Sc3Al (Pm-3m)
functional: r2SCAN
formation energy from the elements: -0.26 eV atom⁻¹

tetragonal Ta₂Os(110) surface (I4/mmm)
functional: r2SCAN
surface energy per unit area: 2.78 J m-2